First-principles data

Calculations on ordered Hf0.25Ti0.75As (P3m1) with DFT (r2SCAN) yield a CIELAB lightness L* of 73, a CIELAB a* of 1, a CIELAB yellow-blue coordinate b* of 4 and a CIELAB chroma C* of 4.